First-principles data

optB88-vdW gives SnPd₅Se₂ (I4/mmm, no. 139) a density of states within about 0.2 eV of the Fermi level of 0.419 states/eV per atom.